Calculations on the gas-phase reaction AlH2(CH3CH(CH3)O) → AlH2 + CH3CH(CH3)O with RPBE//PBE0-D3(BJ) (remark: not checked against measurements) yield a Δ_rH(298 K) of 425.6 kJ mol⁻¹.

With PW6B95-D3(BJ)//ωB97X-D3(BJ), we obtain for the gas-phase ligand exchange RuF5 + SiH2Cl2 → RuHF4 + SiHCl2F (remark: not checked against measurements) a Δ_rH(298 K) of -228.9 kJ mol⁻¹.

Calculations on the gas-phase reaction MoCl5 + SiH(OSiH3)3 → Mo(Si(OSiH3)3)Cl4 + HCl (second reactant: a molecular model of a hydride; surface modeled: silica) with PW6B95-D3(BJ)//ωB97X-D3(BJ) (remark: not checked against measurements; the new group bends back onto the metal, which a surface may not allow) yield a Δ_rH(298 K) of 12.8 kJ mol⁻¹.

With ωB97M-V//ωB97X-D3(BJ), we obtain for the gas-phase ligand exchange MoF6 + Al(N(CH3)2)3 → Mo(N(CH3)2)F5 + Al(N(CH3)2)2F (remark: not checked against measurements) a Δ_rH(298 K) of -113.6 kJ mol⁻¹, a molar Gibbs energy change on reaction at 100 °C and a pressure of 1 bar of -132.8 kJ mol⁻¹, a molar Gibbs energy change on reaction at 200 °C and a pressure of 1 bar of -137.1 kJ mol⁻¹, a molar Gibbs energy change on reaction at 300 °C and a pressure of 1 bar of -141.2 kJ mol⁻¹ and a molar Gibbs energy change on reaction at 400 °C and a pressure of 1 bar of -145.3 kJ mol⁻¹.